First-principles data

monoclinic LuAlNb2O8 [No. 8] by DFT-PBE => atomic volume 14 Å3/atom
tetragonal Ag2B [No. 136] by PBE+D3(BJ) => computed band gap 0.0 eV
monoclinic AgCuMn2As2 [No. 6] by DFT-PBE => a 7.154 Å, length of lattice vector b 3.626 Å, unit-cell parameter c 7.908 Å, D_calc 7.422 g/cm^3, average nearest-neighbor distance ⟨dNN⟩ 2.497 Å, conventional unit cell angle β 109.9 deg
orthorhombic K2FeNb5O15 [No. 65] by DFT-r2SCAN => largest local spin magnetic moment μ_spin 4.110 μ_B